First-principles data

transition-state theory on rev-vdW-DF2//r2SCAN+rVV10 predicts that the reaction CHO2* → CHO* + O* at a full inhibitor layer of HCOOH (bound by HCOOH → CHO2* + ½ H2; 7.6 per nm²) on bare Ru(0001) slab (lateral cell area: 1.57 nm²) (remark: r2SCAN+rVV10 missed its lab check on layers' densities and losses; a higher saddle may lie on the way; the product can fall back, so it assumes a further step that takes 1 s; the products may lie far above their lowest places; with estimated vibrations) has a log10 of the net rate per site in s⁻¹ at 150 °C, for this reaction in the absence of competing ones of -21.3, a log10 of the net rate per site in s⁻¹ at 250 °C, for this reaction in the absence of competing ones of -17.3, a log10 of the net rate per site in s⁻¹ at 350 °C, for this reaction in the absence of competing ones of -14.6 and a log10 of the net rate per site in s⁻¹ at 450 °C, for this reaction in the absence of competing ones of -12.6.
transition-state theory on optB88-vdW//r2SCAN+rVV10 gives the reaction MoOCl3* + H2 → MoHOCl2* + HCl on CH3-terminated a-SiO2 (a proxy for SiOCH, with Si-CH3 and OH coverages of 2.8 and 1.4 nm⁻², respectively) holding the species formed in O-H* + MoOCl4 → O-MoOCl3* + HCl (surface cell area 1.45 nm², p = 10 Pa) (remark: not checked against measurements; one patch of a glass that a learned potential made; the reference surface relaxed to a lower form; the slab may have a lower form) a log10 of the net rate per site in s⁻¹ at 150 °C, for this reaction in the absence of competing ones of -12.0, a log10 of the net rate per site in s⁻¹ at 250 °C, for this reaction in the absence of competing ones of -9.3, a log10 of the net rate per site in s⁻¹ at 350 °C, for this reaction in the absence of competing ones of -7.4 and a log10 of the net rate per site in s⁻¹ at 450 °C, for this reaction in the absence of competing ones of -6.0.
transition-state theory on ωB97M-V//r2SCAN+rVV10 predicts that the reaction OH* + MeSH → SMe* + H2O (MeSH = methanethiol) on amorphous Al2O3 with 7.2 OH per nm² (1.11 nm² cell, gas at 10 Pa) (remark: r2SCAN+rVV10 missed its lab check on sticking probabilities; no saddle was found; one patch of a glass that a learned potential made; the product isn't quite the equation's; the slab has a lower form) has a log10 of the net rate per site in s⁻¹ at 150 °C, for this reaction in the absence of competing ones of -4.5, a log10 of the net rate per site in s⁻¹ at 250 °C, for this reaction in the absence of competing ones of -3.5, a log10 of the net rate per site in s⁻¹ at 350 °C, for this reaction in the absence of competing ones of -2.8 and a log10 of the net rate per site in s⁻¹ at 450 °C, for this reaction in the absence of competing ones of -2.2.
transition-state theory on optB88-vdW//r2SCAN+rVV10 gives the reaction Ru(PhEt)(Et-chd) → Ru(PhEt)* + Et-chd* (Ru(PhEt)(Et-chd) = (1-ethyl-1,4-cyclohexadiene)(ethylbenzene)ruthenium) at a full inhibitor layer of butylphosphonic acid (bound by BuPO3H2 → PC4H10O3* + ½ H2; 5.6 per nm²), less one molecule per cell, on clean (100)-oriented TiN surface (surface cell area 1.78 nm², p = 10 Pa) (remark: not checked against measurements; a surface atom is drawn up, over an unknown barrier; from a constrained structure, not a true saddle; its electronic state is in doubt; the final products' energy is unknown; with estimated vibrations) a log10 of the net rate per site in s⁻¹ at 150 °C, for this reaction in the absence of competing ones of -94.0, a log10 of the net rate per site in s⁻¹ at 250 °C, for this reaction in the absence of competing ones of -76.3 and a log10 of the net rate per site in s⁻¹ at 350 °C, for this reaction in the absence of competing ones of -64.3.